tetragonal Nb5Se4 [I4/m, No. 87] | DFT-r2SCAN | formation energy per atom: -0.8 eV per atom
rhombohedral CdAl4As4Se [R3m, No. 160] | r2SCAN+rVV10 | formation energy per atom: -0.6 eV per atom
tetragonal PbZrO4 [I41/a, No. 88] | DFT-PBEsol | formation energy per atom: -2.2 eV per atom
orthorhombic Ca3AsN | r2SCAN+rVV10 | formation energy per atom: -1.3 eV per atom